Simulation summary

## SnHfTi2O8 [P3m1]
DFT-PBE results
remark: doubtful: the cell and its end members may not have kept one structure
energy of mixing from SnHf3O8 and SnTi3O8 in the P3m1 structure: 0.980 meV/atom

## trigonal SnHf2TiO8 [P3m1]
MACE-MPA-0+D3(BJ) (machine-learned potential) results
remark: doubtful: the cell and its end members may not have kept one structure
energy of mixing from SnHf3O8 and SnTi3O8 in the P3m1 structure: -7.674 meV/atom